PET-OMat-S (machine-learned potential) run on RbCd4P2As [P4/mmm, No. 123] finished: enthalpy of formation = -0.18 eV/atom
r2SCAN+D3(BJ) run on In2Al2Te3S3 [Cm, No. 8] finished: enthalpy of formation = -0.65 eV/atom
LDA run on ordered GaP0.4Sb0.6 [I-4m2, No. 119] (remark: doubtful: it includes the strain energy of another functional's geometry) finished: enthalpy of formation = -0.17 eV/atom
r2SCAN+SOC run on HfVC [Pmn21, No. 31] finished: enthalpy of formation = -0.58 eV/atom
HSE06 run on Lu4Te3SeS3 [C2, No. 5] (remark: doubtful: it includes the strain energy of another functional's geometry) finished: enthalpy of formation = -1.79 eV/atom
LDA run on InHOSe [P21/m, No. 11] (remark: doubtful: it includes the strain energy of another functional's geometry) finished: enthalpy of formation = -1.09 eV/atom
PBEsol+D3(BJ) run on SiBiTe3 [R-3, No. 148] finished: enthalpy of formation = -0.13 eV/atom
PET-MAD-S 1.6 (machine-learned potential) run on Ti3CuN2 [P63/mmc, No. 194] finished: enthalpy of formation = -1.34 eV/atom